DFT results

TASK run on CuAu-ordered Ga0.5Al0.5N (space group P-4m2, tetragonal), -1.5% biaxial strain in the (110) plane finished: calculated bandgap = 4.23 eV
vdW-DF-cx run on ordered In0.5Ga0.5S (space group R3m, rhombohedral) finished: bulk modulus B = 32 GPa
LDA run on MgBrI (space group P3m1, trigonal), +1.6% uniaxial strain along [11-20] finished: V/N = 28.7 Å3/atom
MACE-MPA-0 (machine-learned potential) run on MgGeCSe (space group R3m, rhombohedral) finished: Voigt–Reuss–Hill shear modulus = 13.40 GPa, E_VRH = 37.26 GPa, elastic stiffness coefficient c11 = 110.3 GPa, elastic stiffness coefficient c12 = 50.61 GPa, elastic stiffness coefficient c13 = 24.76 GPa, elastic stiffness coefficient c33 = 95.72 GPa
HSE06@PBE run on GeZr2O6 (space group C2), +0.5% uniaxial strain along [001] finished: calculated bandgap = 6.16 eV
vdW-DF-C09 run on D022 TaAl3, -1% uniaxial strain along [001] (remark: without LO-TO splitting) finished: highest Γ-point phonon frequency = 365 cm⁻¹
SevenNet-0 (machine-learned potential) run on Co3Cu4Ga (space group P3m1, trigonal) finished: Voigt–Reuss–Hill shear modulus = 34.23 GPa, E_VRH = 94.97 GPa, elastic stiffness coefficient c11 = 194.2 GPa, elastic stiffness coefficient c12 = 133.6 GPa, elastic stiffness coefficient c13 = 96.09 GPa, elastic stiffness coefficient c33 = 224.5 GPa
GGA-PBEsol run on Nb2TiVO8 (space group Cm, monoclinic), -0.8% biaxial strain in the (001) plane finished: electronic DOS in a window of about ±0.4 eV centered on the Fermi energy = 0.389 states/eV per atom, DOS spin polarization near EF = 63.23 %, largest local magnetic moment (spin contribution) = 1.231 μB, E(ε) − E(0) = 1.583 meV atom⁻¹, mean in-plane stress σ∥ (positive = tensile) = -2.696 GPa
GGA-PBE run on Cr4O5 (space group Cmcm) finished: formation energy from the elements = -1.56 eV/atom
GGA-PBEsol run on TiHfSi (space group P63/mmc, hexagonal), -1.2% biaxial strain in the (0001) plane finished: V/N = 16.0 Å3/atom
GGA-PBE run on MnFePtCo (space group P4mm, tetragonal) finished: magnetic moment per atom = 2.16 μ_B/atom
CHGNet 0.3.0 (machine-learned potential) run on Ti5NbN6 (space group C2/m, monoclinic), +3% biaxial strain in the (001) plane, other dimensions held finished: E(ε) − E(0) = 28.58 meV atom⁻¹, mean in-plane stress σ∥ (positive = tensile) = 14.49 GPa